DFT results

Within one-shot HSE06 on r2SCAN+rVV10 orbitals and geometries, an M-phase (P21/c) HfO2 (001) film with 8 layers of metal ions and vacuum on both sides (after adsorption of 2 H2O per 26 Å² on each of the two surfaces) (remark: this method missed its lab check; sensitive to the arrangement of H; the k-mesh can miss a band edge) is found to have an ionisation energy (from the bulk band edge, mean of both faces) of 7.03 eV.